compound & symmetry & system & theory & density of states N(E) averaged over approximately E$_{F}$ ± 0.4 eV [states/eV per atom] \\
\hline
Ca$_{2}$Rh$_{3}$Zn & R$\bar{3}$m, no. 166 & neutral $\mathrm{Zn_{Rh}}$ defect, 24-atom supercell & DFT-r2SCAN & 0.658 \\